- La5Cu6 [Cmmm]: r2SCAN meta-GGA resistivity times mean free path along worst axis 30.4 ×10⁻¹⁶ Ω m², spin polarisation of current -12 %
- ScInBr4 [C2/m]: r2SCAN+rVV10 field gradient Vzz (Sc) -3.25 ×10²¹ V/m², field gradient's asymmetry (Sc) 0.30, quadrupole coupling size (Sc) 17.3 MHz, highest NQR line (Sc) 3.67 MHz, field gradient Vzz (In) -4.23 ×10²¹ V/m², field gradient's asymmetry (In) 0.57